formula  space group  system  theory  m*_DOS (electrons, HSE06, no SOC) [mₑ]
Bi3SbO7  Cmcm  carriers: electrons  HSE06 without spin-orbit coupling, at 300 K  2.83
orthorhombic lanthanum tantalate  -  carriers: electrons  HSE06 without spin-orbit coupling, at 300 K  1.85